Simulation summary

crystal  symmetry  system  method  remark  result  experiment
SrMoF6  P312  -  HISS  -  V/N 17.2 Å^3/atom  -
ordered ZnS0.5Se0.25Te0.25  P3m1  -  PET-OMat-S+D3(BJ) (machine-learned potential)  -  lowest optical phonon frequency at Γ (imaginary shown as negative) 31.55 cm-1; mean phonon thermal conductivity κph at a temperature of 300 K 7.458 W/mK; κL (⊥ c, 300 K) 8.606 W/mK; c-axis lattice thermal conductivity at 300 K 5.162 W/mK; Tr(κL)/3 at 300 K with zero isotopic mass variance 7.741 W/mK  -
Au3Pt  C2/m  biaxial ε∥ = -1.2%, (001) plane  optB88-vdW  -  density of states within about 0.2 eV of the Fermi energy 0.397 states/eV per atom; mean magnitude of the group velocity on the Fermi surface 7.753 10⁵ m/s  -
PdCaF6  Fm-3m  -  HSE12s  -  Poisson's ratio νH in the Hill approximation 0.327  -
ordered Mg0.5Hg0.5Te0.25Se0.75  Fmm2  -  r2SCAN  -  computed energy band gap 0.95 eV  -
Ba3La  Pmm2  -  PBEsol  -  longitudinal sound speed in the polycrystalline material 2.100 km/s; polycrystalline shear wave velocity 1.190 km/s; θD from elastic constants 107.8 K  -
ordered Mg0.5Cd0.25Zn0.25Te  Pmm2  [010]–[100] shear strain: +2.25%  PBEsol  -  lowest optical phonon frequency at Γ (imaginary shown as negative) 33.91 cm-1; mean clamped-ion dielectric constant 7.097; zero-frequency electronic refractive index (directional average) 2.664  -
RuB  P-6m2  -  AM05  -  density of states within about 0.2 eV of the Fermi energy 0.266 states/eV per atom; mean magnitude of the group velocity on the Fermi surface 6.781 10⁵ m/s  -
ordered Ge0.1Sn0.9  R3m  (0001)-plane biaxial strain: +3%, cell clamped out of plane  PBEsol  without LO-TO splitting  highest Γ-point phonon frequency 194 cm-1  -
TlSiS3  P-31m  +1.5% biaxial strain in the (0001) plane  PET-OMAD-S+D3(BJ) (machine-learned potential)  -  lowest optical phonon frequency at Γ (imaginary shown as negative) 28.73 cm-1  -
In2Rh3Nb  P4/mmm  -  SevenNet-0 (machine-learned potential)  doubtful: it relaxed to a cell whose proportions differ from the given one's by over 8%  Hill-averaged shear modulus GH 21.97 GPa; E_VRH 62.89 GPa; single-crystal elastic constant C11 171.4 GPa; single-crystal elastic constant C12 158.1 GPa; single-crystal elastic constant C13 147.0 GPa; single-crystal elastic constant C33 149.1 GPa  -
Zn3MnTe4  P-42m  biaxial ε∥ = +1.6%, (110) plane  revM11  -  maximum local spin moment 4.547 μ_B  -
Ca2Au  Cmce  -  HISS  -  density of states within about 0.2 eV of the Fermi energy 0.590 states/eV per atom  -
Mn2CaNAs  Cmcm  -  PBEsol  not the ground state  V/N 13.3 Å^3/atom  -
ZrTiPd  P4/nmm  -1.6% biaxial strain in the (001) plane  rev-vdW-DF2  -  V/N 17.8 Å^3/atom  -
TiPtHg  P4/nmm  -  MACE-MPA-0 (machine-learned potential)  -  lowest optical phonon frequency at Γ (imaginary shown as negative) 39.09 cm-1  -
CsNaGe2H6  Pm  -  r2SCAN  -  mean clamped-ion dielectric constant 3.106; zero-frequency electronic refractive index (directional average) 1.762  -
BiTi2  I4/mmm  biaxial ε∥ = +3%, (100) plane  LDA  -  density of states within about 0.2 eV of the Fermi energy 0.982 states/eV per atom; strain energy 10.67 meV per atom; mean biaxial stress (tension positive) 3.308 GPa  -
InPd3  Pm-3m  under uniaxial strain of -0.8% in the [110] direction  r2SCAN  -  density of states within about 0.2 eV of the Fermi energy 0.728 states/eV per atom; mean magnitude of the group velocity on the Fermi surface 3.870 10⁵ m/s; strain energy 0.328 meV per atom; axial stress under uniaxial loading (tensile positive) -0.919 GPa  -
AuCuY2  Fm-3m  -  r2SCAN  -  density of states within about 0.2 eV of the Fermi energy 0.527 states/eV per atom; mean magnitude of the group velocity on the Fermi surface 4.942 10⁵ m/s; Hill-averaged shear modulus GH 35.04 GPa; E_VRH 92.58 GPa; single-crystal elastic constant C11 131.0 GPa; single-crystal elastic constant C12 63.74 GPa  -
Lu3MgO  Pm-3m  -  PBEsol  -  V/N 20.1 Å^3/atom  -
Ge9C  R3m  -  LDA  -  density of states within about 0.2 eV of the Fermi energy 0.074 states/eV per atom  -
MoAs  P-6m2  -  N12  -  computed energy band gap 0.00 eV  -
SnTiTe4  P3m1  biaxial ε∥ = -0.75%, (0001) plane  rVV10  -  lowest optical phonon frequency at Γ (imaginary shown as negative) 15.00 cm-1  -
AlB2As3  P3m1  -  PET-OMat-S (machine-learned potential)  -  mean phonon thermal conductivity κph at a temperature of 300 K 64.23 W/mK; κL (⊥ c, 300 K) 75.11 W/mK; c-axis lattice thermal conductivity at 300 K 42.47 W/mK; Tr(κL)/3 at 300 K with zero isotopic mass variance 65.38 W/mK  -
Au2RhSc  P4/mmm  under uniaxial strain of -1.5% in the [110] direction  r2SCAN  -  V/N 16.5 Å^3/atom  -
In2GeS  I-42d  -  LDA  -  highest zone-center phonon frequency of the computed cell 251.8 cm-1  -
Sr3P2  P-3m1  -  vdW-DF3-opt2  -  formation energy -1.12 eV atom⁻¹  Sr3P2 (phase not stated): formation enthalpy -152 kcal/mol, or -1.32 eV/atom (298 K)
tetragonal Ru2Ge3  -  biaxial ε∥ = +1.5%, (001) plane  PBEsol  without LO-TO splitting  highest Γ-point phonon frequency 320 cm-1  -
SnNa2F6  P-31m  -  r2SCAN  -  effective mass of electrons 0.66 m0  -
Cu4PtTi  F-43m  -  r2SCAN  -  bulk resistivity at room temperature 24.2 μΩ-cm  -
ordered Cd2Sn0.5Si0.5O4  F-43m  -  r2SCAN  -  V/N 12.8 Å^3/atom  -